DFT results

Formula  Space group  Case  Theory  Result
Cu-Ga-Pb compound CuGaPb<sub>2</sub>  I4/mcm  -  DFT-r2SCAN  calculated density 10.02 g cm⁻³; formation energy ΔE<sub>cp</sub> relative to the most competing phases 148 meV/atom; energy of cohesion 3.00 eV/atom; Fermi-level density of states 0.44 per eV per atom
(0001) Y<sub>2</sub>CF<sub>2</sub> surface  P-3m1  -  r2SCAN+D4  E<sub>surf</sub> 0.45 J m-2
magnesium gallium aluminum telluride (Mg<sub>3</sub>Ga<sub>4</sub>Al<sub>2</sub>Te<sub>12</sub>)  C2  -  the study of doping limits (r2SCAN, against HSE06's band edges)  Fermi-level limit for hole doping, measured upward from the top of the valence band 0.74 eV; CBM energy minus n-type Fermi-level pinning energy 0.81 eV; min(n-type doping limit below CBM, p-type doping limit above VBM) 0.74 eV
Rb2La4O4Te3  I4/mmm  -  DFT-r2SCAN  total magnetic moment per atom 0.00 μ_B/atom
Zr-Cu compound Zr<sub>2</sub>Cu<sub>3</sub>  I4/mmm  (105) surface  DFT-r2SCAN  E<sub>surf</sub> 1.82 J m-2
PdAl4F15  P-1  -  DFT-r2SCAN  calculated density 3.77 g cm⁻³; formation energy ΔE<sub>cp</sub> relative to the most competing phases 37 meV/atom; energy of cohesion 4.94 eV/atom
ilmenite NaSbO3  R-3  element: Na  DFT-r2SCAN  E<sub>bind</sub> (least tightly bound Na atom) 5.88 eV; extraction voltage of the most weakly bound Na atom 5.88 V; decrease in cell volume on removing the least strongly bound Na atom -4.5 Å³; net magnetic moment of the cell with one Na atom removed relative to the pristine cell 1 μ_B; onset potential for sodium extraction 5.88 V
FrRu2P2  #139  -  DFT-r2SCAN  rigidity modulus 34 GPa; Young's modulus 86 GPa